DFT results

Within r2SCAN+rVV10, Fr2AgAmBr6 (Fm-3m) is found to have a valence-band separation E_v1 − E_v2 within the VBM spin channel of 0.00 eV.
Within r2SCAN+U, Fe2Ti3Sb(PO4)6 (P1) is found to have a net magnetic moment μ of 0.25 μB/atom.